Computed values

According to r2SCAN+rVV10, a free-standing (01-12) film of 8 cation layers cut from α (corundum, R-3c) Al2O3 (indexed on a 4.8 × 4.8 × 13.0 Å cell, 2×2 cell, bare, doped with 1 Y for Al per 97 Å² cell, dopants in the middle layers) (remark: not checked against measurements) has a layer-resolved mean bond-vector change on doping, cation layer 1 from either surface, face-averaged of 0.01 angstrom, a layer-resolved mean bond-vector change on doping, cation layer 2 from either surface, face-averaged of 0.01 angstrom, a layer-resolved mean bond-vector change on doping, cation layer 3 from either surface, face-averaged of 0.05 angstrom and a layer-resolved mean bond-vector change on doping, cation layer 4 from either surface, face-averaged of 0.08 angstrom.
According to r2SCAN+rVV10, a free-standing (111) film of 6 cation layers cut from polar orthorhombic (Pca21) ZrO2 (polar axis c, with 1 × (OH⁻ added on the positive face and H⁺ added on the negative face), doped with 1 La for Zr and 1 interstitial H per 46 Å² cell, dopants in the outermost cation layer at the polarization's negative face) (remark: not checked against measurements) has a layer-resolved mean bond-vector change on doping, cation layer 1 from the positive polar surface of 0.00 angstrom, a layer-resolved mean bond-vector change on doping, cation layer 2 from the positive polar surface of 0.00 angstrom, a layer-resolved mean bond-vector change on doping, cation layer 3 from the positive polar surface of 0.01 angstrom, a layer-resolved mean bond-vector change on doping, cation layer 4 from the positive polar surface of 0.02 angstrom, a layer-resolved mean bond-vector change on doping, cation layer 5 from the positive polar surface of 0.08 angstrom and a layer-resolved mean bond-vector change on doping, cation layer 6 from the positive polar surface of 0.36 angstrom.
At the r2SCAN+rVV10 level, a freestanding (0001)-oriented film of wurtzite GaN (P63mc, 7 cation layers thick) (2×2 cell, 3 pairs of OH⁻ (+ face) and H⁺ (− face), 1 Ga → Sc per 35 Å² cell, dopants in the outermost cation plane at the − face) (remark: not checked against measurements) shows a layer-resolved mean bond-vector change on doping, cation layer 1 from the positive polar surface of 0.00 angstrom, a layer-resolved mean bond-vector change on doping, cation layer 2 from the positive polar surface of 0.00 angstrom, a layer-resolved mean bond-vector change on doping, cation layer 3 from the positive polar surface of 0.00 angstrom, a layer-resolved mean bond-vector change on doping, cation layer 4 from the positive polar surface of 0.00 angstrom, a layer-resolved mean bond-vector change on doping, cation layer 5 from the positive polar surface of 0.01 angstrom and a layer-resolved mean bond-vector change on doping, cation layer 6 from the positive polar surface of 0.01 angstrom.
According to r2SCAN+rVV10, an unsupported (100) nanosheet comprising 6 cationic layers of orthorhombic Pca21-HfO2 (polar c axis, 1×2 surface cell (51 Å²), unpassivated, 1 Ba_Hf + 1 V_O per cell, Ba in the surface cation layer) (remark: not checked against measurements; the doped film is only metastable) has an average bond-vector change from doping in cation layer 1, counting from the doped side of 0.70 angstrom, an average bond-vector change from doping in cation layer 2, counting from the doped side of 0.26 angstrom, an average bond-vector change from doping in cation layer 3, counting from the doped side of 0.07 angstrom, an average bond-vector change from doping in cation layer 4, counting from the doped side of 0.03 angstrom, an average bond-vector change from doping in cation layer 5, counting from the doped side of 0.02 angstrom and an average bond-vector change from doping in cation layer 6, counting from the doped side of 0.01 angstrom.
At the r2SCAN+rVV10 level, an unsupported (100) nanosheet comprising 6 cationic layers of orthorhombic Pca21-ZrO2 (polar axis c, 1×2 cell, bare, doped with 2 N for O and 1 O vacancy per 51 Å² cell, dopants in the outermost cation layer) (remark: not checked against measurements; the doped film is only metastable) shows an average bond-vector change from doping in cation layer 1, counting from the doped side of 0.51 angstrom, an average bond-vector change from doping in cation layer 2, counting from the doped side of 0.17 angstrom, an average bond-vector change from doping in cation layer 3, counting from the doped side of 0.04 angstrom, an average bond-vector change from doping in cation layer 4, counting from the doped side of 0.01 angstrom, an average bond-vector change from doping in cation layer 5, counting from the doped side of 0.00 angstrom and an average bond-vector change from doping in cation layer 6, counting from the doped side of 0.00 angstrom.
According to r2SCAN+rVV10, an m-Hf0.5Zr0.5O2 (-111) slab in vacuum (P21/c, 6 cation layers) (Hf and Zr in alternate planes, with 2 H2O taken up on each face, doped with 2 Gd for Hf and 1 O vacancy per 44 Å² cell, dopants in the second cation layer at the face with the higher vacuum level before doping) (remark: not checked against measurements; sensitive to the arrangement of H) has a mean bond-vector displacement upon doping in cation plane 1, counted from the undoped film's higher-vacuum-level face of 0.49 angstrom, a mean bond-vector displacement upon doping in cation plane 2, counted from the undoped film's higher-vacuum-level face of 0.48 angstrom, a mean bond-vector displacement upon doping in cation plane 3, counted from the undoped film's higher-vacuum-level face of 0.20 angstrom, a mean bond-vector displacement upon doping in cation plane 4, counted from the undoped film's higher-vacuum-level face of 0.10 angstrom, a mean bond-vector displacement upon doping in cation plane 5, counted from the undoped film's higher-vacuum-level face of 0.05 angstrom and a mean bond-vector displacement upon doping in cation plane 6, counted from the undoped film's higher-vacuum-level face of 0.04 angstrom.
At the r2SCAN+rVV10 level, an m-Hf0.5Zr0.5O2 (001) slab in vacuum (P21/c, 6 cation layers) (Hf and Zr in alternate planes, 2×1 cell, bare, doped with 2 In for Hf and 1 O vacancy per 53 Å² cell, dopants in the middle layers) (remark: not checked against measurements) shows a mean bond-vector displacement upon doping in cation plane 1, counted from the undoped film's higher-vacuum-level face of 0.25 angstrom, a mean bond-vector displacement upon doping in cation plane 2, counted from the undoped film's higher-vacuum-level face of 0.32 angstrom, a mean bond-vector displacement upon doping in cation plane 3, counted from the undoped film's higher-vacuum-level face of 0.41 angstrom, a mean bond-vector displacement upon doping in cation plane 4, counted from the undoped film's higher-vacuum-level face of 0.24 angstrom, a mean bond-vector displacement upon doping in cation plane 5, counted from the undoped film's higher-vacuum-level face of 0.08 angstrom and a mean bond-vector displacement upon doping in cation plane 6, counted from the undoped film's higher-vacuum-level face of 0.04 angstrom.